formula; space group; theory; mass per unit volume [g/cc]; ⟨dNN⟩ [Å]; a-axis length [Å]; unit cell dimension b [Å]; unit-cell edge length c [Å]; mean interatomic distance between lead and its 6 nearest neighbouring atoms [Å]
Cd5Pb3S2Se2Te4; No. 69; r²SCAN; 7.208; 2.924; 8.674; 11.72; 17.36; 3.062